## delta-Al3Ni2, [11-20] axis strained uniaxially by -1%
MACE-MPA-0 (machine-learned potential) results
energy relative to the unstrained cell: 0.912 meV/atom
uniaxial stress, positive in tension: -2.102 GPa

## CdHgZn5Te7 (cadmium mercury zinc telluride) in R3m
r2SCAN results
hole mass (harmonic mean over directions): 0.265 m_e

## ordered Hg0.25Mg0.75Se0.75Te0.25 in P3m1
PET-OMat-S (machine-learned potential) results
shear modulus (Hill average): 13.53 GPa
Young's modulus (Hill average): 36.54 GPa
elastic constant C11: 61.64 GPa
elastic constant C12: 32.86 GPa
elastic constant C13: 30.52 GPa
elastic constant C33: 55.08 GPa

## WMo2STe3Se2 in Cm
LDA results
volume: 21.8 Å³/atom

## HfNi2Si2 in I4/mmm, +2% uniaxial strain along [001], other dimensions held
MS-B86bl results
density of states within about 0.2 eV of the Fermi level: 0.548 states/eV per atom
energy relative to the unstrained cell: 4.596 meV/atom
uniaxial stress, positive in tension: 5.349 GPa

## NiCuAl2 in P3m1
OFR2 results
energy of formation: -0.10 eV/atom

## CdSiPSb in I212121
MACE-MPA-0 (machine-learned potential) results
energy of formation: -0.03 eV/atom

## Cs3ZnF6 (cesium zinc fluoride) in P-1
vdW-DF3-opt1 results
density of states within about 0.2 eV of the Fermi level: 0.668 states/eV per atom